First-principles data

Formula & Symmetry & Case & Functional & Remark & Electron affinity (EA) [eV] & expt. \\
\hline
monoclinic GeSn2N4(010) slab & P21/m, monoclinic & 8.3 Å slab & DFT-HSE06 & - & 5.17 & - \\
SnPtTeSSe2 & - & two-dimensional crystal & DFT-r2SCAN & doubtful & 4.43 & - \\
monoclinic In2SeS & Cm, monoclinic & two-dimensional crystal, 2L & PBE+D3(BJ) & doubtful & 4.58 & - \\
cubic InN(110) slab & F-43m, cubic & 14.1 Å slab & DFT-HSE06 & - & 4.84 & InN (P63mc): electron affinity = 5.7 eV \\
monoclinic TaVO5(010) slab & P21/m, monoclinic & 7.5 Å slab & DFT-r2SCAN & - & 4.95 & - \\
monoclinic SnGeSe4 & P2/m, monoclinic & two-dimensional crystal, 1-layer & optB86b-vdW & - & 5.66 & - \\
CrSiS3 & - & two-dimensional crystal & rSCAN & not the ground state & 4.80 & - \\
tetragonal Cs2PdI6(100) slab & I4/mmm, tetragonal & 4.6 Å slab & DFT-PBEsol & - & 4.71 & - \\
tetragonal Li3Cl2I(100) slab & I4/mmm, tetragonal & 5.8 Å slab & DFT-HSE06 & doubtful: the cell's symmetry or starting geometry may have kept it from a lower structure & 1.87 & - \\
orthorhombic Lu2Sc3N5(010) slab & Immm, orthorhombic & 4.6 Å slab & DFT-PBE & - & 2.58 & - \\
Cd2HgS2Se & P3m1 & (11-20) surface, 8.5 Å film & DFT-PBE & - & 4.58 & - \\
trigonal In3PAsSb(11-20) slab & P3m1, trigonal & 8.7 Å slab & DFT-PBEsol & - & 3.99 & - \\
cubic CsCl(110) slab & Pm-3m, cubic & 11.2 Å slab & DFT (LDA) & - & 1.13 & - \\
monoclinic GeSi2N4(010) slab & P21/m, monoclinic & 7.5 Å slab & HSE06@PBE & - & 4.52 & - \\
rhombohedral LiAgCl2(11-20) slab & R-3m, rhombohedral & 5.6 Å slab & PBE0@PBE & - & 2.37 & - \\
SnSe2 & I-42d & (110) surface, 22.3 Å film & DFT-PBE & - & 5.04 & SnSe2 (P-3m1): electron affinity = 5.18 eV (n-type) \\
wurtzite LiBr(10-10) slab & P63mc, hexagonal & 7.2 Å slab & DFT-PBE & - & 2.11 & - \\
monoclinic YNbO4(100) slab & P21, monoclinic & 15.3 Å slab & HSE06+D3(BJ)-ATM & - & 3.84 & - \\
Janus SnSSe & - & two-dimensional crystal, 3L & r2SCAN+rVV10 & doubtful & 5.82 & - \\
orthorhombic Ca2CuO3(010) slab & Immm, orthorhombic & 7.6 Å slab & revPBE & - & 2.99 & - \\
trigonal HfSiC2(11-20) slab & P3m1, trigonal & 6.7 Å slab & HSE03 & - & 2.63 & - \\
t-ZrO2(100) slab & - & 7.2 Å slab & HSE06@PBE & - & 1.82 & ZrO2 (phase not stated): electron affinity = 2.07 eV \\
orthorhombic MgCdZnO3(100) slab & Imm2, orthorhombic & 10.0 Å slab & DFT-PBEsol & - & 4.63 & - \\
clausthalite (PbSe) & - & (110) surface plane, 13.1 Å slab & LAK & - & 3.51 & PbSe (Fm-3m): electron affinity = 4.2 eV \\
orthorhombic K4HfCS6(010) slab & Imm2, orthorhombic & 11.3 Å slab & optB86b-vdW & - & 3.15 & - \\
wurtzite MgSe(11-20) slab & P63mc, hexagonal & 6.3 Å slab & r2SCAN+D3(BJ) & - & 2.87 & - \\
GaAl3PAs3 & Cm & (010) surface, 8.0 Å film & PBEsol+D3(BJ) & - & 4.16 & - \\
rhombohedral WS2 & - & two-dimensional crystal, 3L & r2SCAN+D3(BJ) & doubtful & 3.96 & - \\
Na5Cl3Br2 & C2/m & (100) surface, 9.1 Å film & DFT-r2SCAN & - & 1.50 & - \\
SiSSe & P3m1 & sheet, 2 layers & PBEsol+D3(BJ) & doubtful & 5.59 & - \\
hexagonal KCaCO3F(11-20) slab & P-6m2, hexagonal & 10.3 Å slab & DFT-r2SCAN & - & 1.29 & - \\
HfSSe & P3m1 & sheet, 4 layers & revPBE & doubtful & 4.98 & - \\